{"compound": "MgO", "space_group": "Fm-3m", "system": "N on O's site next to interstitial H, charge 0", "method": "r2SCAN meta-GGA", "average Bader charge of 3 Mg atoms 2.0 Å from the defect center [e]": 1.66, "average Bader charge of 3 Mg atoms 2.4 Å from the defect center [e]": 1.66, "average Bader charge of 3 O atoms 2.6 Å from the defect center [e]": -1.66, "Bader effective charge of an individual O atom at a distance of 3.1 Å from the defect center [e]": -1.67, "Bader effective charge of an individual Mg atom at a distance of 3.1 Å from the defect center [e]": 1.67, "average Bader charge of 3 O atoms 3.4 Å from the defect center [e]": -1.67}